Computed values

- reaction H2* → 2 H* on Si-terminated tetragonal MoSi2(112) precovered with 14.5 O per nm², 1.24 nm² cell: RPBE//rev-vdW-DF2 (remark: not checked against measurements; the surface itself rearranges; the layer has a lower arrangement that the search missed; may include a further rebuilding of the surface) reaction energy (each species adsorbed separately) -0.96 eV
- bare CoSi2(111), ending in a Si-Co-Si trilayer, surface Si atom (bonded to 3 Co and 2 Si, and to O of the adsorbate; level with the adsorbate-free surface's top heavy atom) beside intact adsorbed COS, coverage 0.91 per nm²: PBEsol ΔSCF on r²SCAN+rVV10 geometries (remark: its lab check passed, but had no case like this; at best metastable, as a reacted form is lower) core-level Si 2p3/2 binding energy (from the Fermi level, calibrated to one measured line) 99.89 eV, core-level Si 2p3/2 binding-energy shift (relative to the substrate's own line) 0.32 eV